Simulation summary

crystal  symmetry  case  method  remark  result  experimental value
tetragonal NaFeP  P4/nmm, no. 129  -  DFT (PBEsol)  -  lowest optical phonon frequency at Γ (imaginary shown as negative) 164.8 cm-1  -
hexagonal NaCaLuH$_{6}$  P-6, no. 174  -0.8% biaxial strain parallel to (11-20)  MN15  -  calculated bandgap energy 6.00 eV  -
hexagonal ZrIrPb  P-62m, no. 189  -  HSE06 hybrid DFT  -  volume 19.8 Å³ per atom  -
CdPt5Pd2  I4/mmm  -  DFT (PBEsol)  -  DOS within ~0.2 eV of E$_{F}$ 1.176 states/eV per atom  -
ilmenite-type ZnGeO3  R-3  -  GLLB-SC  -  harmonic average of the effective mass of holes over crystal directions 2.321 mₑ  -
hexagonal strontium oxide (SrO)  P6$_{3}$/mmc, no. 194  -  rigid-ion Morse (force field)  -  θ$_{D}$^el 222.3 K  SrO (rock salt, Fm-3m): Debye temperature 438.5 K (296 K, from elastic constants, Hill average of single-crystal elastic constants, ultrasonic pulse)
orthorhombic Co$_{2}$Cu$_{3}$Al$_{4}$  Pmmm, no. 47  -  EAM (force field)  without LO-TO splitting  ω$_{max}$(Γ) 338 cm-1  -
orthorhombic Be$_{8}$HfSc$_{3}$  Fmmm, no. 69  -  DFT-LDA  -  DOS within ~0.4 eV of E$_{F}$ 0.671 states/eV per atom  -
hexagonal Y$_{6}$CoBiSb  P-6, no. 174  under biaxial strain of +3% in the (10-10) plane, other dimensions fixed  PET-MAD-S 1.6 (machine-learned potential)  -  strain energy E$_{s}$ 16.40 meV atom⁻¹; mean in-plane stress σ$_{∥}$ (positive = tensile) 3.237 GPa  -
tetragonal BaSrCu$_{2}$Se$_{2}$F$_{2}$  P4mm, no. 99  -  SevenNet-l3i5 (machine-learned potential)  -  shear modulus (VRH average) 18.85 GPa; modulus of elasticity (Hill average) 51.06 GPa; C$_{11}$ 102.2 GPa; C$_{12}$ 30.47 GPa; C$_{13}$ 45.51 GPa; C$_{33}$ 79.54 GPa  -
cubic LaTiO3  Pm-3m  -  DFT (PBEsol)  -  lowest optical phonon frequency at Γ (imaginary shown as negative) 73.74 cm-1  -
triclinic Ag$_{3}$AuHg$_{2}$O$_{8}$  P-1, no. 2  under uniaxial strain of +2% in the [100] direction, other dimensions fixed  r2SCAN meta-GGA  -  calculated min. direct gap 0.975 eV  -
tetragonal MgLi$_{2}$TiS$_{4}$  I-42m, no. 121  -  DFT (PBEsol)  -  total (electronic + ionic) dielectric constant 8.3  -
rhombohedral GaAl$_{4}$N$_{2}$P$_{3}$  R3m, no. 160  -0.8% biaxial strain parallel to (10-10)  DFT-LDA  -  calculated bandgap energy 0.00 eV  -
tetragonal V$_{4}$Ru$_{4}$Zn$_{3}$Cu  I4mm, no. 107  -  SevenNet-0 (machine-learned potential)  -  formation energy per atom -0.22 eV per atom  -
Nb2Mo5  R-3m  -  PET-OMat-S (machine-learned potential)  -  K$_{0}$ 229 GPa  -